DFT results

With r2SCAN, we obtain for a Pbcn-phase HfO₂ supercell with substitutional doping of 6.25 Y per 100 cations and 3.12 H per 100 anions (fully relaxed Hf₃₀Y₂O₆₂H₂ supercell, one special quasi-random structure) (remark: not checked against measurements) a relative energy with respect to the ferroelectric Pca2_1 phase of 40.9 meV per formula unit.
With HSE06 on r2SCAN+rVV10 geometries, we obtain for cation–anion co-doped tetragonal ZrO₂ (P42/nmc) with V on 12.5% of cation sites and N on 6.25% of anion sites (fully relaxed Zr₂₈V₄O₆₀N₄ supercell, one special quasi-random structure) (remark: the same calculation in r2SCAN+rVV10 missed its lab check; the polar phase is strongly distorted; a more distorted form of the stress-free polar phase is lower; the tetragonal cell is distorted, and is tetragonal only on average) a relative energy with respect to the ferroelectric Pca2_1 phase of -6.8 meV per formula unit.
Calculations on monoclinic (P21/c) HfO2 with La on 12.5% of the cation sites and compensating vacancies on 3.12% of the O sites, with the dopants filling adjacent cation planes in turn, normal to the polar phase's c axis (stress-free, Hf28La4O62 cell) with LDA (remark: not checked against measurements; the polar phase is strongly distorted) yield a relative energy with respect to the ferroelectric Pca2_1 phase of 11.1 meV per formula unit.
Calculations on antipolar o-HfO₂ (Pbca) with 6.25% of cation sites occupied by Sc and 3.12% by Mo (fully relaxed Hf₂₉Sc₂MoO₆₄ supercell, one special quasi-random structure) with r2SCAN+rVV10 (remark: not checked against measurements) yield a relative energy with respect to the ferroelectric Pca2_1 phase of -16.7 meV per formula unit.
With r2SCAN+rVV10, we obtain for monoclinic (P21/c) Hf0.75Zr0.25O2 with La on 12.5% of the cation sites and compensating vacancies on 3.12% of the O sites (stress-free, one quasi-random Hf21Zr7La4O62 cell) (remark: not checked against measurements) a relative energy with respect to the ferroelectric Pca2_1 phase of -2.6 meV per formula unit.
With LDA, we obtain for antipolar orthorhombic (Pbca) Hf0.5Zr0.5O2 with Sc on 3.12% of the cation sites and P on 3.12% of the cation sites (stress-free, one quasi-random Hf15Zr15ScPO64 cell) (remark: not checked against measurements) a relative energy with respect to the ferroelectric Pca2_1 phase of -2.2 meV per formula unit.
Calculations on antipolar o-HfO₂ (Pbca) with 3.12% of cation sites occupied by Sc and 3.12% by P (fully relaxed Hf₃₀ScPO₆₄ supercell, one special quasi-random structure) with HSE06 on r2SCAN+rVV10 geometries (remark: not checked against measurements) yield a relative energy with respect to the ferroelectric Pca2_1 phase of -0.6 meV per formula unit.
With LDA, we obtain for tetragonal (P42/nmc) Hf0.5Zr0.5O2 with Al on 3.12% of the cation sites and P on 3.12% of the cation sites (stress-free, one quasi-random Hf15Zr15AlPO64 cell) (remark: the same calculation in r2SCAN+rVV10 missed its lab check; the tetragonal cell is distorted, and is tetragonal only on average) a relative energy with respect to the ferroelectric Pca2_1 phase of -38.8 meV per formula unit.